r2SCAN run on Al₄Mg₈Ba (No. 139) finished: elastic stiffness C11 = 103 GPa, elastic stiffness C12 = 13.0 GPa, elastic stiffness C13 = 24.0 GPa, elastic stiffness C33 = 86.5 GPa, elastic stiffness C44 = 27.7 GPa, elastic stiffness C66 = 34.0 GPa
r2SCAN run on ordered Zr₀.₇₅Ti₀.₂₅O₂ (No. 121) (remark: elastically unstable) finished: elastic stiffness C11 = 405 GPa, elastic stiffness C12 = 169 GPa, elastic stiffness C13 = 95.8 GPa, elastic stiffness C33 = 312 GPa, elastic stiffness C44 = 20.9 GPa, elastic stiffness C66 = -5.2 GPa
r2SCAN+rVV10 run on La₆P₃OS₂ (No. 12) finished: elastic stiffness C44 = 73.4 GPa, elastic stiffness C55 = 39.8 GPa, elastic stiffness C66 = 37.5 GPa, elastic stiffness C15 = 19.7 GPa, elastic stiffness C25 = -7.9 GPa, elastic stiffness C35 = -6.0 GPa
r2SCAN run on InZr₄ (No. 74) finished: elastic stiffness C44 = 20.4 GPa, elastic stiffness C55 = 32.1 GPa, elastic stiffness C66 = 38.8 GPa